Calculated properties

| formula | symmetry | case | functional | remark | result |
|---|---|---|---|---|---|
| product complex of the gas-phase ligand exchange Mo((CH3)3CN)2(N(CH3)2)2 + BH3 → MoH((CH3)3CN)2(N(CH3)2) + BH2N(CH3)2 | - | spin multiplicity 1 | r2SCAN-D4//ωB97X-D3(BJ) | not checked against measurements | 298 K enthalpy referenced to the isolated reactants -201.0 kJ/mol |
| bare amorphous InGaZnO4 | - | O atom (bonded to C; one of 5 alike) of intact adsorbed dicobalt hexacarbonyl tert-butylacetylene, coverage 0.86 per nm² | r2SCAN ΔSCF on r2SCAN+rVV10 geometries | not checked against measurements; one small patch, and a learned potential made the glass; less sure, as electrons probably drifted into a level that the hole pulls down | core-level O 1s binding-energy shift (relative to O bonded to C in gaseous CCTBA) -0.10 eV |
| CH3CH2I* → CH3CHI* + H* on Ru(0001) at a precoverage of 1.3 COD per nm² | - | 1.59 nm² cell, cod: 1,5-cyclooctadiene | harmonic transition-state theory on r2SCAN+rVV10//rev-vdW-DF2 | the same calculation in rev-vdW-DF2 missed its lab check on clean surfaces' barriers; a lower path, on which other bonds change too, may exist; any barrier to entering the layer is left out; may be too fast, as any rise to the separated fragments isn't counted; a reactant or product has no intact minimum; further bonds break past the saddle | base-10 logarithm of the reaction probability per incident gas molecule at 300 °C, if not blocked by the layer 0.0 |
| bare tetragonal SrTiO3(001), SrO-ended | - | ordered monolayer of the alcohol C8H18O (R-OH → RO* + H*, R = octyl, H* on a surface anion), molecular coverage 3.3 nm⁻², 1 per periodic cell | r2SCAN+rVV10 on rev-vdW-DF2 geometries | this kind of calculation missed its lab check; such changes were mostly too negative | work function change upon coating (vacuum level shift, no band bending) 1.51 eV |
| amorphous In-Ga-Zn oxide (In:Ga:Zn = 1:4:1) | - | O atom (neighbours Ga at 1.82 Å (which has 4 O), Zn at 1.93 Å (3 O), In at 2.11 Å (6 O)), defect-free, quenched sample 4, 1 eV broadening, energy scale calibrated to ZnO's measured peak | r2SCAN with half a core hole | such values missed their lab check; a learned potential made the glass | leading-edge position of the O K-edge XAS at σ_abs = 0.25 Mb 532.21 eV; centroid energy of the O K-edge absorption spectrum between 528 and 548 eV 538.77 eV; oxygen K-edge absorption peak energy (1st of 3 peaks) 535.1 eV; absorption peak position E_peak at the O K edge (peak 2 of 3) 539.5 eV; E_peak (O K-edge absorption, peak 3 of 3) 543.5 eV |
| ferroelectric orthorhombic hafnium dioxide | - | defect pair of substitutional Zr on the Hf site and the O vacancy (ZrHf–VO), charge +1, spin 1/2, on the O site with 3 Hf at a mean 2.10 Å, about C1 symmetry, nucleus: Hf with 7 O at 2.04 to 2.26 Å, 6.43 Å from the atom with the most spin | DFT-HSE06 | the electron may be partly the host's own | local spin population from Voronoi analysis 0.004 electrons; Nd↑ − Nd↓ in the atom's PAW sphere 0.003 electrons |
| hydroxylated bixbyite Y2O3(111), with 3.1 bridging OH per nm² | - | surface Y atom (bonded to 5 O, and to O of the adsorbate; 1.5 Å below the adsorbate-free surface's top heavy atom) beside reacted EtOH (split into C2H5O (on Y) and H (on O)), coverage 0.52 per nm² | HSE06 ΔSCF on r2SCAN+rVV10 geometries | its lab check passed, but had no case like this; its calibration, in a metal, may not carry over; other products may be lower; less sure for a transition metal in a compound | Y 3d5/2 BE (vs. E_vac of the adsorbate-free surface, one-point calibration to experiment) 160.21 eV |
| clean rhenium (0001) surface | - | ordered monolayer of the amine C12H27N (R-NH2 → RNH2*, R = dodecyl), molecular coverage 5.08 nm⁻², 1 per periodic cell | rev-vdW-DF2 | this kind of calculation missed its lab check | molecular layer thickness, taken as the vertical distance from the uncoated surface's top atom to the layer's top atom, H not counted 15.7 Å |
| β-trisilicon tetranitride | P6_3/m | defect pair of substitutional Hf on the Si site and substitutional Mg on the Si site (HfSi–MgSi), q = -2 | DFT-r2SCAN | - | Bader partial charge q on one nitrogen atom lying 3.3 Å from the defect center -2.17 e; 2-atom average of the Si net atomic charge (Bader) at 3.4 Å from the defect center 3.09 e; Bader partial charge q on one silicon atom lying 3.8 Å from the defect center 3.08 e; 2-atom average of the Si net atomic charge (Bader) at 4.3 Å from the defect center 3.08 e |
| fluorinated anatase TiO2(001), with 4.7 terminal F per nm² | - | recoil ejection of Ti from the surface, kick along the outward normal to the Ti atom, which has 5 Ti-O bonds to the surface and lies 1.67 Å below the highest atom, 1.28 nm² cell at 0 K, one trajectory after a recoil of 15.93 eV, the departing fragment being the kicked atoms with any ligands that hung on them, less any that have broken away | r2SCAN molecular dynamics | - | F_max, restoring force on the departing fragment 7.81 eV/Å; rise of the departing fragment at the peak restoring force 1.78 Å |
| non-crystalline In–Ga–Zn oxide with [In]:[Ga]:[Zn] = 2:1:3 | - | In atom (neighbours O at 2.09, 2.14, 2.18, 2.23 and 2.24 Å; nearest metal Zn at 2.96 Å; 5.12 Å from the defect) at an O vacancy with one H 3.5 Å away (charge 0; as H on metal; the missing O was bonded to 1 Ga and 3 Zn; the metals nearest to the vacant site are Zn at 1.6 Å, Zn at 2.0 Å, Zn at 2.0 Å, Zn at 2.2 Å and Zn at 3.2 Å) | DFT-r2SCAN | a learned potential made the glass; this form is never the stable one in HSE06 | l = 0 component of the spin population in the atom's PAW augmentation sphere 0.004 electrons; atomic p spin population (PAW sphere) 0.001 electrons; atomic d spin population ρd within the PAW radius 0.000 electrons |
| GaF3(01-12) with one added GaF3 unit | - | reaction Ga(C2H5)3* → Ga(C2H5)3(g) at the added Ga atom (originally bonded to 6 F), 2.01 nm² cell | RPBE//r2SCAN+rVV10 | not checked against measurements; a state may be metastable | energy required for desorption of the etch product 0.67 eV |
| amorphous In-Ga oxide (In:Ga = 2:1) | - | O vacancy holding one H (charge -1; with two electrons trapped on metals) | DFT-r2SCAN | not checked against measurements; a learned potential made the glass; without the cell's charged background, about 0.2 eV higher per unit of positive charge; with the core hole its sign may differ; most sites may ionize in a larger cell; some sites aren't minima in HSE06; some sites include a lasting rearrangement of the glass; most sites are probably less stable than at charge +1 | site-averaged initial-state chemical shift of the O 1s binding energy (mean for neighbouring O atoms up to 4 Å from the defect, relative to their own defect-free values, 23 defect sites) -0.04 eV; O 1s core-level shift ΔEB in the initial-state approximation, averaged over all O within 4 Å of the defect and referenced to those atoms without the defect (lowest value among 23 sites) -0.28 eV; highest of 23 per-site averages of the initial-state O 1s XPS binding energy shift for oxygen within 4 Å of the defect, with respect to the same atoms in its absence 0.23 eV |
| non-crystalline In–Ga–Zn oxide with [In]:[Ga]:[Zn] = 1:2:1 | - | H atom (neighbours Ga at 1.57 Å (which has 4 O); nearest O at 2.29 and 2.64 Å) at an O vacancy with one H 3.7 Å away (charge 0; as H on metal; the missing O was bonded to 1 In and 2 Ga; the metals nearest to the vacant site are In at 1.7 Å, Ga at 1.8 Å, In at 2.7 Å, Ga at 2.8 Å and Ga at 3.2 Å) | LAK on r2SCAN geometries | not checked against measurements; a learned potential made the glass; it may ionize in a larger cell; this form is never the stable one in HSE06 | ¹H isotropic hyperfine coupling constant 15.5 MHz; weakest principal hyperfine coupling to the hydrogen-1 nucleus 14.5 MHz; intermediate-magnitude principal value of the ¹H hyperfine tensor 14.7 MHz; ¹H HFCC (largest-magnitude principal component) 17.3 MHz |
| amorphous Ga-Zn oxide (Ga:Zn = 2:1) | - | O atom (bonded to 2 Ga and 1 Zn; 2.84 Å from the defect) at interstitial H (charge +1; as a hydroxyl; nearest metals Ga at 2.4 Å, Zn at 2.5 Å, Ga at 2.5 Å, Ga at 2.6 Å and Zn at 3.3 Å) | DFT-r2SCAN | not checked against measurements; a learned potential made the glass; without the cell's charged background, about 0.2 eV higher per unit of positive charge; with the core hole its sign may differ | initial-state O 1s core-level shift (CLS) from the mean O binding energy in the defect-free film 0.03 eV; ΔEB(O 1s, initial state) with respect to the same site in the defect-free cell 0.14 eV |
| C-on-Si substitutional center near the interface of SiO2 with the polar basal planes of 4H-SiC | - | 0.9 Å into the amorphous SiO2 from interface 2, the C face, (000-1), of 4H-SiC against SiO2, at a site bonded to 1 C + 3 O | DFT-HSE06 | one site in one model; one charge is only metastable; this method missed its lab check | thermodynamic transition level ε(0/-2) relative to the valence band maximum of amorphous SiO2 6.78 eV; trap level (0/-2) below EC of a-SiO2 0.69 eV; ε(-1/-2) − E_VBM, 4H-SiC 3.84 eV; thermodynamic charge-transition level ε(-1/-2) below the conduction-band minimum of 4H-SiC -0.71 eV; thermodynamic transition level ε(-1/-2) relative to the valence band maximum of amorphous SiO2 6.15 eV; trap level (-1/-2) below EC of a-SiO2 1.32 eV |
| gas-phase dissociation Co(CO)2(NO)(NMe3) → Co(CO)2(NO) + NMe3 | - | - | r2SCAN-D4//ωB97X-D3(BJ) | not checked against measurements | dissociation energy at 0 K 1.29 eV |
| orthorhombic molybdenum cobalt boride MoCo2B4 | Immm | - | DFT-r2SCAN | not checked against measurements | product of bulk resistivity and electron mean free path for current along a, with constant mean free path 14.0 ×10⁻¹⁶ Ω m²; b-axis ρ₀λ figure of merit in the constant-mean-free-path approximation 11.3 ×10⁻¹⁶ Ω m²; ρ₀λ product along c (constant mean free path approximation) 22.1 ×10⁻¹⁶ Ω m²; (ρ₀λ)_avg, average over transport directions, constant mean free path 14.6 ×10⁻¹⁶ Ω m² |
| Ca substituting for W in free-standing monolayer 2H-WSe2 | - | - | DFT-HSE06 | a charge is only barely stable; such values missed their lab check | E(+1/0) - E_VBM 0.04 eV; E_CBM - E(+1/0) 2.04 eV; vacuum-aligned ε(+1/0) -5.44 eV |
| free-standing 2H-WTe2 monolayer with an adsorbed F atom | - | - | DFT-HSE06 | such sites, shapes and spins missed their lab check | Δz of F above the outermost atomic plane (q = 0) 1.64 Å; F Bader charge, charge state 0 -0.75 e; μ_spin, net, at charge -1 0.0 μ_B; shortest F–Te bond length, charge state -1 2.59 Å; Δz of F above the outermost atomic plane (q = -1) 1.62 Å; F Bader charge, charge state -1 -0.83 e |
| hydroxylated β-Ga2O3(010) surface with 5.8 terminal and 5.8 bridging OH groups per nm² | - | C atom (in C2H5O; bonded to 3 H and C) of the adsorbed product of the step OH* + EtOH → OEt* + H2O, adsorbed at a surface density of 0.73 × 10¹⁴ per cm² | HSE06 ΔSCF on r2SCAN+rVV10 geometries | not checked against measurements; the product may have lower forms | core-level C 1s binding-energy shift relative to C bonded to 3 H and C in gaseous EtOH -1.05 eV |
| non-crystalline In–Ga–Zn oxide with [In]:[Ga]:[Zn] = 1:1:2 | - | O atom (bonded to 1 In and 2 Zn; to 1 In and 3 Zn without the defect; 1.52 Å from the defect) at interstitial H (charge +1; as a hydroxyl; nearest metals Zn at 2.4 Å, Zn at 2.4 Å, Zn at 2.5 Å, In at 2.7 Å and Zn at 2.8 Å) | DFT-r2SCAN | not checked against measurements; a learned potential made the glass; includes a lasting rearrangement of the glass; without the cell's charged background, about 0.2 eV higher per unit of positive charge; with the core hole its sign may differ | initial-state O 1s core-level shift (CLS) from the mean O binding energy in the defect-free film -0.20 eV; ΔEB(O 1s, initial state) with respect to the same site in the defect-free cell -0.20 eV |
| surface reaction CCC_ads → C2_ads + C_ads at the Al/Ru-terminated (110) surface of RuAl | - | - | harmonic transition-state theory on RPBE//rev-vdW-DF2 | - | lg(k_fwd/s⁻¹) at 200 °C 2.6; lg(k_fwd/s⁻¹) at 300 °C 4.4; lg(k_fwd/s⁻¹) at 400 °C 5.7; log10 of the site-normalized backward rate constant in s⁻¹ at unit coverages, 300 °C 2.1 |
| bare (10-10)-oriented GaN surface | - | ordered monolayer of the carboxylic acid C12H24O3 (R-COOH → RCOO* + H*, R = 11-hydroxyundecyl, H* on a surface anion) | optB88-vdW on rev-vdW-DF2 geometries | not checked against measurements; a small difference, which magnifies errors | energy change per molecule added on taking the packing density from 2.43 to 3.04 per nm² (negative if energy is released) -5.0 eV; energy change per molecule added on taking the packing density from 3.04 to 4.06 per nm² (negative if energy is released) -3.6 eV |
| wurtzite aluminium nitride | P6_3mc | defect pair of substitutional Sc on the Al site and the N vacancy (ScAl–VN), charge -2, spin 1/2, about C1 symmetry, nucleus: Al with 4 N at 1.86 to 1.90 Å, 5.27 Å from the atom with the most spin | r2SCAN on HSE06 geometries | - | ²⁷Al quadrupolar coupling constant -2.65 MHz; local spin population from Voronoi analysis 0.011 electrons |
| cubic metallic rhodium | Fm-3m | randomly placed Ar atoms on Rh sites, 2.9 for every 100 atomic sites of the perfect crystal | DFT-PBEsol | - | typical Ar–Ar nearest-neighbor distance 4.08 Å; typical separation of Ar from its nearest Rh neighbour 2.68 Å; typical Rh–Rh nearest-neighbor distance 2.64 Å |
| thermal ALD of MoSi2 on Mo/Si-terminated tetragonal MoSi2(110) from MoH2Cp2, then Si2Cl6, then H2 | - | doses: 10 Pa for 2 s then 100 Pa for 10 s then 100 Pa for 10 s, with 5 s purges | a mean-field microkinetic model on RPBE//rev-vdW-DF2 (worse than guessing on published processes) | this model missed its lab check; the precursor already loosens a ligand as it lands; the model has no sink for the precursor's carbon, so any that stays limits growth; some by-products' volatility is assumed; no growth of MoSi2, with solid C favoured; that may be false, as this functional puts deposition too far uphill | net number of Mo atoms deposited per unit area per cycle at 100 °C 0.00 atoms/nm²; net number of Si atoms deposited per unit area per cycle at 100 °C 0.00 atoms/nm²; net number of Mo atoms deposited per unit area per cycle at 200 °C 0.00 atoms/nm²; net number of Si atoms deposited per unit area per cycle at 200 °C 0.00 atoms/nm²; net number of Mo atoms deposited per unit area per cycle at 300 °C 0.00 atoms/nm²; net number of Si atoms deposited per unit area per cycle at 300 °C 0.00 atoms/nm² |
| bare Cu(111) surface | - | C atom (bonded to 2 C and Si) of intact adsorbed SiPh(OMe)3, adsorbed at a surface density of 0.67 × 10¹⁴ per cm² | r2SCAN ΔSCF on r2SCAN+rVV10 geometries | not checked against measurements | core-level C 1s binding-energy shift (relative to C bonded to 2 C and Si in gaseous SiPh(OMe)3, after adding the adsorbate-free surface's work function) -0.57 eV; initial-state part of the C 1s shift (relative to C bonded to 2 C and Si in gaseous SiPh(OMe)3, after adding the adsorbate-free surface's work function) 1.96 eV; final-state (screening) part of the C 1s shift (relative to C bonded to 2 C and Si in gaseous SiPh(OMe)3, after adding the adsorbate-free surface's work function) -2.53 eV |
| Ni atom dissolved interstitially in amorphous Hf2Si2O5N2 | - | charge state +3, EF at midgap, averaged over the lowest-energy site of each cell | r2SCAN+rVV10 on r2SCAN geometries | not checked against measurements; a learned potential made the glass; charge or spin leaves the guest in some cells | solution energy relative to bulk Ni 3.15 eV; incorporation energy relative to an isolated Ni atom -1.70 eV |
| wurtzite-structured AlN(0001) thin film with ruthenium (0001) top and bottom electrodes shorted together | - | 8 cation planes thick, hcp Ru strained to fit the film, abrupt single-domain model, with 2/3 N added for each outermost cation at its top interface, polarized away from the top interface, at the interface that the polarization points toward | r2SCAN+rVV10 | not checked against measurements | interfacial separation (outermost film cations to first electrode plane) 2.47 Å; buckling of the interfacial electrode plane 0.08 Å; Bader charge per unit area of the electrode half nearer the interface -5.66 e/nm²; mean Bader charge on the outermost nitrogen atoms of the film -2.38 e; largest outward offset of the film's N from its terminal cation layer -0.63 Å |
| non-crystalline In–Ga–Zn oxide with [In]:[Ga]:[Zn] = 2:3:1 | - | O atom (bonded to 2 Ga and 1 Zn; 3.29 Å from the defect) at an O vacancy holding one H (charge +1; as H on metal; the missing O was bonded to 3 In and 1 Ga; nearest metals In at 2.3 Å, In at 2.4 Å, Ga at 2.4 Å, In at 2.5 Å and Ga at 2.8 Å) | HSE06 on r2SCAN geometries | such values missed their lab check; a learned potential made the glass | ¹⁷O quadrupole coupling constant (C_Q) 5.79 MHz |
| gaseous AsH2(NiPr2) | - | name: (diisopropylamino)arsine | ωB97X-D3(BJ) | - | zero point energy (ZPE) 5.790 eV |